Calculations on In$_{\mathrm{Ge}}$ in GeSb$_2$Ti$_5$ (C2/c, #15) (1 in every 4 substituted) with HSE06 yield a density of electronic states g(E) within roughly 0.4 eV on either side of the Fermi level of 0.562 states/eV per atom.
With HSE06+D3(BJ), we obtain for Al$_{\mathrm{In}}$ (site 2 of 5) in GaIn$_5$Se$_6$ (P3m1, #156) (1 in every 20 substituted) a substitutional energy of -0.40 eV.
With MACE-MPA-0 (machine-learned potential), we obtain for neutral Va$_{\mathrm{Ir}}$ in BiIrSc (F-43m, #216) (24-atom host supercell, chemical potentials taken from the elemental phases) a defect formation energy of 0.42 eV.
With BLYP, we obtain for a slab cut parallel to the (0001) plane of CoNi$_2$ (~12 Å thick ({111} of the parent cubic lattice), outermost Ni replaced by Cu) a density of electronic states g(E) within roughly 0.2 eV on either side of the Fermi level of 1.069 states/eV per atom, a DOS spin polarization near E$_F$ of -68.77 % and a largest on-site spin moment of 1.624 μ_B.
Calculations on a free-standing 2D crystal of GeI$_2$ (R-3m, #166) (1-layer slab) with HSE06 yield an electron band mass of 0.23 m0.
Calculations on Ga$_{\mathrm{Al}}$ (site 2 of 2) in Al$_3$Ru$_8$Ti$_5$ (P2/m, #10) (1 in every 6 substituted) with r2SCAN yield a length of lattice vector a of 6.790 angstrom, a unit cell dimension b of 3.050 angstrom, a lattice constant c of 10.90 angstrom, a doped-site bond distance d$_{avg}$, averaged over the 14 nearest neighbours of 2.793 angstrom and a lattice volume change on a per-atom basis of 0.081 %.
With r2SCAN, we obtain for a (11-20) slab of AlP$_3$ (R-3m, #166) (10.6 Å thick film) an average nearest-neighbor distance of 2.272 angstrom, a slab thickness d between the centres of the outermost atoms of 10.48 angstrom and a smallest interatomic separation of 2.202 angstrom.
With HSE06, we obtain for a (101) slab of AlMo$_2$Ti$_3$ (P4/mmm, #123) (12.1 Å thick film) (remark: doubtful: it includes the strain energy of another functional's geometry) a γ$_{surf}$ of 2.48 J/m^2.
Calculations on Y5P4S (I4/m) with PBEsol yield a density of electronic states g(E) within roughly 0.2 eV on either side of the Fermi level of 0.175 states/eV per atom, a modulus of rigidity (Hill average) of 64.99 GPa, an aggregate Young's modulus Y (VRH) of 158.6 GPa, a C11 of 210.4 GPa, a C12 of 46.39 GPa and a C13 of 26.43 GPa.
With HSE06, we obtain for Te$_{\mathrm{Cl}}$ in Cl$_6$ReTl$_2$ (Fm-3m, #225) (1 in every 24 substituted) (remark: not the ground state; doubtful) a total magnetic moment per cell of 7 μ_B and a largest on-site spin moment of 2.580 μ_B.
Calculations on a (10-11) film of MgAg3Ga3 (about 13 Å thick (on the ordered crystal's own axes), with Li for the outermost Ag) with PBEsol yield an average nearest-neighbor distance of 2.657 angstrom, a distance between the outermost atomic planes of 10.09 angstrom and a minimum distance d$_{min}$ from a substitution site to any atom in the rest of the slab of 2.616 angstrom.
Calculations on a (100) slab of CuSi$_2$Zr (P4/nmm, #129) (7.4 Å thick film) with LDA yield a WF of 4.56 eV.